DFT results

formula & space group & theory & remark & ΔHf [eV/atom] \\
\hline
MgCdZn2S4 & Cm & optB86b-vdW & doubtful: it includes the strain energy of another functional's geometry & -1.01 \\